Calculated properties

Calculations on F_Se in free-standing monolayer InSe with r²SCAN+rVV10 yield an equilibrium charge state at midgap of 1 e.
With rev-vdW-DF2, we obtain for a single Au atom adsorbed on a free-standing 2H-MoS2 monolayer at +4% biaxial strain an equilibrium charge state at midgap of 0.00 e.
With r²SCAN+rVV10, we obtain for the V_Zr center (V = vanadium) in free-standing monolayer ZrSe2 (1T polytype) an equilibrium charge state at midgap of -1 e.
Calculations on the Sb adatom on freestanding monolayer β-antimonene with r²SCAN+rVV10 yield an equilibrium charge state at midgap of 0.00 e.
With rev-vdW-DF2, we obtain for an adatom of Pt on free-standing monolayer 1T-PtSe2 an equilibrium charge state at midgap of 0.00 e.
Calculations on intralayer Te interstitial in free-standing monolayer 2H-MoTe2 with r²SCAN+rVV10 yield an equilibrium charge state at midgap of 0.00 e.
Calculations on substitutional P on the Se sublattice next to an adjacent V_Se in the same Se sublayer of unsupported monolayer 2H-WSe2 with dielectric-dependent range-separated hybrid r²SCAN (remark: a charge is only barely stable) yield an equilibrium charge state at midgap of -1 e, an upper end of the range of stable charges of 1 e and a stable charge state, min. of -1 e.
With HSE, we obtain for intralayer S interstitial in free-standing monolayer 2H-WS2 an equilibrium charge state at midgap of 0.00 e, an upper end of the range of stable charges of 1 e and a stable charge state, min. of 0.00 e.
With dielectric-dependent range-separated hybrid r²SCAN, we obtain for a vacancy of Se beside a vacancy of Se across the layer in free-standing monolayer 2H-MoSe2 an equilibrium charge state at midgap of 0.00 e, an upper end of the range of stable charges of 0.00 e and a stable charge state, min. of -1 e.
Calculations on Al on Ga's site in free-standing monolayer GaS with rev-vdW-DF2 yield an equilibrium charge state at midgap of 0.00 e.
Calculations on 1T-SnS2 (monolayer, free-standing), defect: Li adatom with rev-vdW-DF2 yield an equilibrium charge state at midgap of 1 e.
Calculations on Ga_Sn substitutional impurity in free-standing monolayer SnS with a puckered honeycomb lattice with HSE yield an equilibrium charge state at midgap of 1 e, an upper end of the range of stable charges of 1 e and a stable charge state, min. of -1 e.
Calculations on interstitial Se inside the layer in free-standing monolayer WSSe (Janus 2H) with dielectric-dependent range-separated hybrid r²SCAN yield an equilibrium charge state at midgap of 0.00 e, an upper end of the range of stable charges of 2 e and a stable charge state, min. of -1 e.
With HSE, we obtain for isolated Mo adatom on an unsupported hBN monolayer (remark: a further charge may be stable) an equilibrium charge state at midgap of 0.00 e, an upper end of the range of stable charges of 1 e and a stable charge state, min. of 0.00 e.
With HSE, we obtain for a double S vacancy on adjacent sites, one on each face of the sheet, in unsupported monolayer 1T-ZrS2 (remark: a further charge may be stable) an equilibrium charge state at midgap of 2 e, an upper end of the range of stable charges of 2 e and a stable charge state, min. of 0.00 e.
With HSE, we obtain for (O2)_Se in free-standing monolayer GaSe an equilibrium charge state at midgap of 0.00 e and a one and only stable charge state of 0.00 e.
With HSE, we obtain for free-standing 1T-SnSe2 monolayer with N at the Se site an equilibrium charge state at midgap of 1 e, an upper end of the range of stable charges of 1 e and a stable charge state, min. of -1 e.
Calculations on Br on P's site in free-standing monolayer phosphorene with dielectric-dependent range-separated hybrid r²SCAN yield an equilibrium charge state at midgap of 0.00 e, an upper end of the range of stable charges of 0.00 e and a stable charge state, min. of -1 e.